Calculated properties

[DFT (r2SCAN)] ThCu3 (space group Pmmn, orthorhombic): formation energy per atom = -0.10 eV/atom
[DFT (r2SCAN)] Ca3Ga2N4 (space group C2/c, monoclinic): formation energy per atom = -0.93 eV/atom
[r²SCAN+rVV10] rocksalt tin arsenide (space group Fm-3m, cubic): formation energy per atom = -0.09 eV/atom
[vdW-DF3-opt2] Ba2Ga (space group I4/mmm, tetragonal): formation energy per atom = -0.32 eV/atom
[DFT (r2SCAN)] chalcocyanite (copper(II) sulfate): formation energy per atom = -1.22 eV/atom; vs measured: formation enthalpy -771.4 kJ/mol, or -1.333 eV/atom (298 K)
[r²SCAN+rVV10] Bi2GeO5 (space group Cmc21, orthorhombic): formation energy per atom = -1.58 eV/atom
[r²SCAN+rVV10] Ta9O21(PO4) (space group I-4, tetragonal): formation energy per atom = -3.07 eV/atom
[r²SCAN+rVV10] colquiriite-type lithium strontium aluminum fluoride: formation energy per atom = -3.90 eV/atom